At the HSE06 level, a Te dopant on a Sc site (Te<sub>Sc</sub>) in orthorhombic yttrium scandate (Pnma, orthorhombic) (1 in every 8 substituted) (remark: doubtful: the cell may not be fully relaxed) shows a lattice constant a of 5.714 angstrom, a unit cell dimension b of 8.087 angstrom, a c of 5.421 angstrom, a mean dopant-site bond length (CN = 6) of 2.262 angstrom and a change in average atomic volume of 2.666 %.
When FePt2Ni (ferronickelplatinum, P4/mmm) is measured, the density is 15.39 g/cm³. At the r²SCAN level, monoclinic FePt<sub>2</sub>Ni (C2/m, monoclinic) shows a lattice constant a of 5.452 angstrom, a unit cell dimension b of 5.455 angstrom, a c of 3.639 angstrom, a D<sub>calc</sub> of 15.49 g/cm³, a mean NN distance of 2.651 angstrom and a mean Ni–neighbor distance (12 nearest neighbors) of 2.676 angstrom.
At the r2SCAN+D3(BJ) level, a Ta dopant on a Hf site (Ta<sub>Hf</sub>) (site 3 of 4) in monoclinic Hf<sub>4</sub>SSe<sub>7</sub> (Pm, monoclinic) (1 in every 8 substituted) shows a lattice constant a of 6.422 angstrom, a unit cell dimension b of 3.709 angstrom, a c of 12.35 angstrom, a mean dopant-site bond length (CN = 6) of 2.579 angstrom and a change in average atomic volume of -1.735 %.
According to r²SCAN, a Nb dopant on an Al site (Nb<sub>Al</sub>) in tau-manganese aluminum (P4/mmm, tetragonal) (dopant: Nb, 25%) has a lattice constant a of 3.088 angstrom, a c of 3.088 angstrom, a mean dopant-site bond length (CN = 12) of 2.812 angstrom and a change in average atomic volume of 9.963 %.
According to r²SCAN, a Rh dopant on a Co site (Rh<sub>Co</sub>) in cubic TiIrCo<sub>4</sub> (F-43m, cubic) (1 in every 16 substituted) (remark: doubtful) has a lattice constant a of 6.662 angstrom, a mean dopant-site bond length (CN = 6) of 2.427 angstrom and a change in average atomic volume of 1.698 %.
According to r²SCAN, a Sb dopant on a S site (Sb<sub>S</sub>) (site 1 of 3) in trigonal Cd<sub>2</sub>Zn<sub>4</sub>S<sub>3</sub>Se<sub>3</sub> (P3m1, trigonal) (1 in every 12 substituted) has a lattice constant a of 4.005 angstrom, a c of 20.13 angstrom, a mean dopant-site bond length (CN = 4) of 2.611 angstrom and a change in average atomic volume of 1.435 %.
Experimentally, TiCl2 (P-3m1) has a density of 3.13 g/cm³ (298 K, printed as relative density). According to HSE06+D3, monoclinic titanium dichloride (C2/m, monoclinic) has a lattice constant a of 13.04 angstrom, a unit cell dimension b of 3.197 angstrom, a c of 5.837 angstrom, a D<sub>calc</sub> of 3.307 g/cm³, a mean NN distance of 2.429 angstrom and a cell angle beta (conventional cell) of 101.2 deg.
At the r²SCAN level, a P dopant on a vanadium site (P<sub>V</sub>) in α-copper(II) orthovanadate (1 in every 4 substituted) shows a lattice constant a of 5.037 angstrom, a unit cell dimension b of 5.409 angstrom, a c of 6.403 angstrom, a mean dopant-site bond length (CN = 4) of 1.550 angstrom and a change in average atomic volume of -2.096 %.
According to r²SCAN, a P dopant on a Si site (P<sub>Si</sub>) (site 3 of 5) in monoclinic GeSi<sub>5</sub> (Cc, monoclinic) (1 in every 60 substituted) (remark: doubtful: the k-mesh, or the interpolation on it, may be too coarse) has a lattice constant a of 6.680 angstrom, a unit cell dimension b of 11.65 angstrom and a c of 6.681 angstrom.
According to r²SCAN, a Sb dopant on a Bi site (Sb<sub>Bi</sub>) in monoclinic Sr<sub>2</sub>In<sub>2</sub>Bi<sub>2</sub>As (C2/m, monoclinic) (1 in every 8 substituted) has a lattice constant a of 12.95 angstrom, a unit cell dimension b of 4.305 angstrom, a c of 8.591 angstrom, a mean dopant-site bond length (CN = 7) of 3.357 angstrom and a change in average atomic volume of -0.628 %.
At the r²SCAN level, Si substituting for Ge (site 7 of 7) in SnGe7 (Imm2) (1 in 28) shows a lattice constant a of 4.077 angstrom, a unit cell dimension b of 26.82 angstrom, a c of 7.077 angstrom, a mean dopant-site bond length (CN = 4) of 2.446 angstrom and a change in average atomic volume of -0.463 %.
According to r²SCAN, a Ga dopant on a Sn site (Ga<sub>Sn</sub>) in tetragonal Cs<sub>2</sub>SnCl<sub>2</sub>At<sub>2</sub> (I4/mmm, tetragonal) (1 in every 5 substituted) has a lattice constant a of 5.601 angstrom, a c of 19.29 angstrom, a mean dopant-site bond length (CN = 4) of 2.742 angstrom and a change in average atomic volume of -2.184 %.
According to r²SCAN, a Cu dopant on a Pd site (Cu<sub>Pd</sub>) in cubic Pd<sub>2</sub>P (Fm-3m, cubic) (1 in every 16 substituted) has a lattice constant a of 5.677 angstrom, a mean dopant-site bond length (CN = 4) of 2.397 angstrom and a change in average atomic volume of -0.750 %.
At the r²SCAN level, tetragonal Cs<sub>2</sub>CaI<sub>4</sub> (I4/mmm, tetragonal) shows a lattice constant a of 6.130 angstrom and a c of 19.30 angstrom.
At the r²SCAN level, rhombohedral In<sub>3</sub>GaN<sub>4</sub> (R-3m, rhombohedral) shows a lattice constant a of 3.222 angstrom, a c of 31.65 angstrom, a D<sub>calc</sub> of 8.232 g/cm³, a mean NN distance of 2.263 angstrom and a min. internuclear distance of 2.193 angstrom.
According to r²SCAN, a Co dopant on a Fe site (Co<sub>Fe</sub>) (site 2 of 2) in 6H-BaFeO<sub>3</sub> (1 in every 6 substituted) has a lattice constant a of 5.634 angstrom, a c of 13.69 angstrom, a mean dopant-site bond length (CN = 6) of 1.913 angstrom and a change in average atomic volume of 0.477 %.
At the PBEsol level, a (001) film of La<sub>5</sub>P<sub>4</sub>As (t<sub>film</sub> ≈ 11 Å, surface ∥ parent {110}_cubic) shows a lattice constant a of 4.247 angstrom, a unit cell dimension b of 6.004 angstrom, a mean NN distance of 2.898 angstrom and a separation of the outermost nuclei along the surface normal of 8.333 angstrom.
At the r²SCAN level, a Sn dopant on an As site (Sn<sub>As</sub>) (next to 1 Al and 3 In) in monoclinic In<sub>2</sub>Al<sub>3</sub>As<sub>2</sub>Sb<sub>3</sub> (Cm, monoclinic) (1 in every 6 substituted) shows a lattice constant a of 7.573 angstrom, a unit cell dimension b of 4.377 angstrom, a c of 17.97 angstrom, a mean dopant-site bond length (CN = 4) of 2.723 angstrom and a change in average atomic volume of 1.585 %.
According to r²SCAN, a vanadium dopant on a W site (next to 8 W) in tetragonal Ta<sub>4</sub>W<sub>5</sub> (I4/mmm, tetragonal) (1 in every 15 substituted) has a lattice constant a of 9.657 angstrom, a c of 3.209 angstrom, a mean dopant-site bond length (CN = 8) of 2.774 angstrom and a change in average atomic volume of -0.425 %.
According to r²SCAN, a S dopant on a Cl site (S<sub>Cl</sub>) in cubic Rb<sub>2</sub>LiLuCl<sub>6</sub> (Fm-3m, cubic) (1 in every 24 substituted) has a lattice constant a of 10.26 angstrom, a mean dopant-site bond length (CN = 2) of 2.564 angstrom and a change in average atomic volume of 0.286 %.
At the r²SCAN level, orthorhombic SnGeTe<sub>2</sub> (Fdd2, orthorhombic) shows a lattice constant a of 8.662 angstrom, a unit cell dimension b of 12.38 angstrom, a c of 9.158 angstrom, a D<sub>calc</sub> of 6.040 g/cm³, a mean NN distance of 2.852 angstrom and a min. internuclear distance of 2.793 angstrom.
At the PBEsol level, a (110) film of Nb5Pd4As4 (about 7 Å thick) shows a lattice constant a of 3.765 angstrom, a unit cell dimension b of 14.77 angstrom, a mean NN distance of 2.482 angstrom and a separation of the outermost nuclei along the surface normal of 6.731 angstrom.
At the r²SCAN level, rhombohedral HfZrGe<sub>2</sub> (R-3m, rhombohedral) shows a lattice constant a of 3.854 angstrom and a c of 18.82 angstrom.
According to r²SCAN, Co2AgAl3 (P4/mmm) has a lattice constant a of 2.810 angstrom and a c of 9.810 angstrom.